Computed values

| Formula | System | Method | Remark | Binding energy per atom against isolated adatoms (positive if bound) [eV] | Energy to detach one atom as an isolated adatom [eV] | Energy per atom relative to the bulk metal [eV] | Binding energy per atom against free atoms (positive if bound) [eV] | Energy to split into adsorbed clusters of 4 and 2 atoms [eV] | Energy to split into adsorbed clusters of 3 and 3 atoms [eV] |
|---|---|---|---|---|---|---|---|---|---|
| 6-atom Cu cluster on TiN(111) capped by 1 ML F occupying the N sites of the following layer | minimum-energy configuration found, non-reacted with the surface | r2SCAN+rVV10 | this method missed its lab check; an idealized termination | 2.01 | 2.84 | 1.92 | 2.22 | 2.98 | 3.24 |